First-principles data

TaS2 (tantalum disulfide), 2D slab, under an in-plane biaxial strain of -0.8% by CHGNet 0.3.0 (machine-learned potential) (remark: without LO-TO splitting) → ω_max(Γ) 333 cm-1
TiCo [Pm-3m], -4.5% biaxial strain in the (001) plane by PET-OMat-S (machine-learned potential) (remark: without LO-TO splitting) → ω_max(Γ) 225 cm-1